Calculated properties

Within DFT-PBE, CsRbTe [P4/nmm, no. 129] is found to have a computed smallest direct gap of 1.73 eV.
Within hybrid DFT (HSE06), BaZrCl₆ [R3̄, no. 148] is found to have a computed smallest direct gap of 5.02 eV.
Within hybrid DFT (HSE06), γ-yttrium disilicate [P2₁/c, no. 14] is found to have a computed smallest direct gap of 6.80 eV.
Within r2SCAN+U, Rb₂MnPdCl₆ [P4/mmm, no. 123] is found to have a computed smallest direct gap of 1.12 eV.